| compound | symmetry | system | functional | remark | result |
|---|---|---|---|---|---|
| ScInAlGaO6 | R3, rhombohedral | - | GW (G0W0 from PBE) | - | calculated bandgap 4.9 eV |
| ScAgP2S6 | P-31c, trigonal | - | DFT (r2SCAN) | - | m_h* (harmonic average over directions) 1.622 m0 |
| titanium oxybromide | Pmmn, orthorhombic | - | rev-vdW-DF2 | - | density of states N(E) averaged over approximately E_F ± 0.2 eV 0.546 states/eV per atom |
| zinc-blende indium phosphide | F-43m, cubic | neutral phosphorus antisite on the indium site (P_In), supercell of 32 atoms | DFT-PBE | - | average outward displacement of the defect's nearest neighbors -0.116 Å; largest atomic shift in the host crystal 0.116 Å |
| GeSiO4 | P-421m, tetragonal | substitutional aluminum impurity at the silicon site (Al_Si), substituted fraction x = 1/4 | DFT-PBE | - | unit-cell edge length a 4.391 Å; lattice parameter c 5.661 Å; average distance from the impurity site to the 6 nearest atoms 1.898 Å; volume change per atom 1.893 % |
| Ga4AlP5 | Imm2 | - | GFN1-xTB (tight binding) | - | bulk elastic modulus 69 GPa |
| CdHgS2 | P3m1, trigonal | (11-20) face, 8.3 Å thick | hybrid DFT (HSE06) | - | calculated bandgap 2.3 eV |
| Pb2SSe | P2/m, monoclinic | neutral sulfur monovacancy (V_S) (site 1 of 2), supercell of 24 atoms | DFT-PBEsol | - | average outward displacement of the defect's nearest neighbors -0.051 Å; largest atomic shift in the host crystal 0.104 Å |
| GaAlNP | Cm, monoclinic | (010) face, 5.2 Å thick | HSE06@PBE | - | calculated bandgap 2.0 eV |
| CuNbO3 | C2/m, monoclinic | - | MACE-MPA-0 (machine-learned potential) | - | atomic volume 16 Å^3/atom |
| GeBi2Se2Te2 | R3m, rhombohedral | - | LAK | doubtful: it includes the strain energy of another functional's geometry | formation energy per atom -0.1 eV atom⁻¹ |
| Ge11Si3 | P1, triclinic | substitutional indium impurity at the germanium site (In_Ge) (site 6 of 11), substituted fraction x = 1/22 | DFT (r2SCAN) | doubtful | energy of substitution 0.6 eV |